First-principles data

formula; space group; method; formation energy [eV/atom]
Cu6TaVSe8; P-4m2; GGA-PBEsol; -0.47